formula; space group; case; method; remark; result
CuO; P4₂/mmc, tetragonal; -; DFT (r2SCAN); -; "density of states N(E) averaged over approximately EF ± 0.2 eV 0.547 states/eV per atom; average vF 2.996 10⁵ m/s"
AgAu2Bi; F-43m; -; DFT (r2SCAN); -; "density of states N(E) averaged over approximately EF ± 0.2 eV 0.374 states/eV per atom; average vF 10.30 10⁵ m/s"
RbAu₅; P6/mmm, hexagonal; same cell size and shape as KAu₅; SCAN; -; density of states N(E) averaged over approximately EF ± 0.2 eV 0.199 states/eV per atom
PtCu; Cmmm, orthorhombic; -; DFT (r2SCAN); doubtful; density of states N(E) averaged over approximately EF ± 0.2 eV 0.420 states/eV per atom
LiPtF₆; R3̄, rhombohedral; +0.5% [0001] uniaxial strain; DFT-PBE; -; "density of states N(E) averaged over approximately EF ± 0.2 eV 1.012 states/eV per atom; elastic strain energy 0.017 meV per atom; uniaxial tensile stress (negative in compression) 0.177 GPa"
TiRuPtAl; P4mm, tetragonal; -; DFT-PBE; -; "density of states N(E) averaged over approximately EF ± 0.2 eV 0.517 states/eV per atom; average vF 3.317 10⁵ m/s"
TeMoO₆; -; ultrathin sheet, same cell size and shape as WMoO₆; DFT (r2SCAN); doubtful; density of states N(E) averaged over approximately EF ± 0.2 eV 0.130 states/eV per atom
TiNbCu₄; Amm2, orthorhombic; -; DFT (r2SCAN); -; density of states N(E) averaged over approximately EF ± 0.2 eV 0.530 states/eV per atom
NiAg₃; Pm3̄m, cubic; -; DFT-PBEsol; doubtful; density of states N(E) averaged over approximately EF ± 0.2 eV 0.618 states/eV per atom
Zn₄Sb₂S; P4/mmm, tetragonal; -; DFT-PBE; -; density of states N(E) averaged over approximately EF ± 0.2 eV 0.356 states/eV per atom
Ni4Bi3Sb; P-6m2; -; DFT (r2SCAN); -; density of states N(E) averaged over approximately EF ± 0.2 eV 0.585 states/eV per atom
Li₄NbO₄; I4/m, tetragonal; uniaxial strain ∥ [100]: +1.5%, transverse dimensions constant; DFT-PBE; -; "density of states N(E) averaged over approximately EF ± 0.2 eV 0.032 states/eV per atom; elastic strain energy 0.812 meV per atom; uniaxial tensile stress (negative in compression) 1.746 GPa"
Fe4Co3Ni; I4/mmm; -; DFT (r2SCAN); -; "density of states N(E) averaged over approximately EF ± 0.2 eV 0.814 states/eV per atom; spin polarization near EF -66.84 %; maximum local spin moment 3.107 μ_B"
HfCoGa5; P4/mmm; on the lattice of YCoGa5; DFT (r2SCAN); -; density of states N(E) averaged over approximately EF ± 0.2 eV 0.375 states/eV per atom
TaSe2; -; sheet, +2% uniaxial strain in its plane, at right angles to a shortest lattice vector; DFT-PBE; -; "density of states N(E) averaged over approximately EF ± 0.2 eV 0.804 states/eV per atom; elastic strain energy 3.685 meV per atom; uniaxial stress (tension positive) 1.749 N/m"
ZrTi₂NiSi₄; Pm, monoclinic; -; WC; -; density of states N(E) averaged over approximately EF ± 0.2 eV 0.578 states/eV per atom